According to transition-state theory on optB88-vdW//r²SCAN+rVV10, the reaction O-[C4H12NSi]* + MoCl5 → O-MoCl4* + [C4H12NSi]Cl at a full inhibitor layer of bis(dimethylamino)dimethylsilane (bound by SiMe2(NMe2)2 + H* → SiC4H12N* + C2H7N; 2.0 per nm²) on native oxide of molybdenum, modeled as amorphous MoO3 with 4.1 OH per nm² (A = 1.46 nm², P = 10 Pa) (remark: not checked against measurements; a structure isn't fully relaxed; one patch of a glass that a learned potential made; with estimated vibrations) has a lg(k/s⁻¹) for the reaction starting from the adsorbed state, 400 °C of 6.8.
According to transition-state theory on optB88-vdW//r²SCAN+rVV10, the reaction Si-H* + Ru(PhEt)(Et-chd) → Si-Ru(PhEt)(Et-chd·H)* (Ru(PhEt)(Et-chd) = (1-ethyl-1,4-cyclohexadiene)(ethylbenzene)ruthenium) on (0001) face of 4H-SiC with a single hydrogen atom on every outermost silicon (A = 0.98 nm², P = 10 Pa) (remark: r2SCAN+rVV10 missed its lab check on sticking probabilities; a lower path may exist; crowded by its periodic images; its electronic state is in doubt; on the hexagonally stacked one of this polytype's two terraces; the path was followed in a higher electronic state; the saddle may be that of another motion; with estimated vibrations) has a lg(k/s⁻¹) for the reaction starting from the adsorbed state, 250 °C of -15.8.
According to transition-state theory on ωB97M-V//r²SCAN+rVV10, the reaction Cl* + Hf(MeCp)2Me(OMe) → OMe* + Hf(MeCp)2MeCl (Hf(MeCp)2Me(OMe) = methoxo(methyl)bis(methylcyclopentadienyl)hafnium) on chlorinated (-111) face of monoclinic-phase HfO2 with 2.3 singly coordinated and 6.9 bridging Cl ligands per nm² (A = 1.31 nm², P = 10 Pa) (remark: r2SCAN+rVV10 missed its lab check on sticking probabilities; includes the strain of a crowded layer; with estimated vibrations) has a lg(k/s⁻¹) for the reaction starting from the adsorbed state, 250 °C of -7.3.
According to transition-state theory on optB88-vdW//r²SCAN+rVV10, the reaction [C6H6N]* + HfCp2Me2 → Me* + [C6H6N]Hf(C5H5)2Me* (HfCp2Me2 = bis(cyclopentadienyl)dimethylhafnium) at a full inhibitor layer of aniline (bound by aniline → C6H6N* + ½ H2; 1.9 per nm²), less one molecule per cell, on Ru(0001) (clean surface) (A = 1.57 nm², P = 10 Pa) (remark: not checked against measurements; from a constrained structure, not a true saddle; with estimated vibrations) has a lg(k/s⁻¹) for the reaction starting from the adsorbed state, 250 °C of 7.5.